Simulation summary

Formula & System & Functional & Remark & E_B(Cl 2p3/2) (E_F = 0, calibrated to one experimental line) [eV] \\
\hline
bare Co(0001) & Cl atom (in Cl4W; bonded to W, and to Co of the surface; one of 3 alike) of the adsorbed product of the step WCl5 → WCl4* + Cl*, coverage 1.19 per nm² & r2SCAN ΔSCF on r2SCAN+rVV10 geometries & its lab check passed, but had no case like this; the program warned about the relaxation's electronic state; the product may have lower forms & 198.60 \\